First-principles data

monoclinic cadmium tin sulfide (CdSn₅S₆) in No. 6; rVV10; average distance from the S site to its 3 nearest neighbors 2.739 Å
monoclinic titanium tin niobium sulfide (TiSnNbS₆) in No. 8; PBE+D3(BJ); average distance from the S site to its 3 nearest neighbors 2.494 Å
monoclinic osmium iridium sulfide (OsIrS₄) in No. 10; rVV10; average distance from the S site to its 3 nearest neighbors 2.404 Å
monoclinic tungsten titanium molybdenum sulfide (WTiMo₂S₈) in No. 6; PBE+D3(BJ); average distance from the S site to its 3 nearest neighbors 2.420 Å
monoclinic tin molybdenum sulfide (SnMoS₄) in No. 10; rev-vdW-DF2; average distance from the S site to its 3 nearest neighbors 2.530 Å
monoclinic molybdenum vanadium sulfide (MoV₃S₈) in No. 12; r²SCAN; average distance from the S site to its 3 nearest neighbors 2.348 Å
monoclinic AsPS₃ in No. 12; PBE+D3(BJ); average distance from the S site to its 3 nearest neighbors 2.411 Å
monoclinic hafnium platinum sulfide (HfPtS₄) in No. 10; PBE+D3(BJ); average distance from the S site to its 3 nearest neighbors 2.482 Å
monoclinic copper aluminum molybdenum sulfide (CuAlMo₂S₈) in No. 3; r²SCAN; average distance from the S site to its 3 nearest neighbors 2.387 Å
monoclinic hafnium palladium sulfide (HfPdS₄) in No. 10; rev-vdW-DF2; average distance from the S site to its 3 nearest neighbors 2.486 Å
monoclinic hafnium platinum sulfide (HfPt₂S₆) in No. 12; PBE+D3(BJ); average distance from the S site to its 3 nearest neighbors 2.450 Å